DFT results

formula & space group & theory & R(589 nm) [%] & real refractive index (589 nm) & 589 nm extinction coefficient & real refractive index (193 nm) & 193 nm extinction coefficient \\
\hline
PrMo2Si2C & P4/mmm & PBEsol & 51.45 & 3.255 & 2.952 & 1.977 & 2.415 \\
BaW2O6 & P-31m & MS2 & 5.843 & 1.637 & 0.018 & 1.666 & 0.752 \\